Computed values

MgZnIn (#12); SOGGA; near-Fermi-level density of states (DOS, window half-width ≈ 0.2 eV) 0.353 states/eV per atom
CrBi4Te7 (C2/m), +1.6% biaxial strain in the (010) plane; PBEsol+DMFT; largest local d moment surviving at long times in the paramagnet 4.018 μ_B; largest instantaneous d-shell magnetic moment 4.140 μ_B
C32H22CuN8O4S4 (#1), at p = 4 GPa; HSE06+D3(BJ) (remark: doubtful: the cell isn't fully relaxed); electron band mass 2.42 m_0
TiNbRu2Co2 (Imm2); PET-OMat-S (machine-learned potential); formation energy from the elements -0.17 eV/atom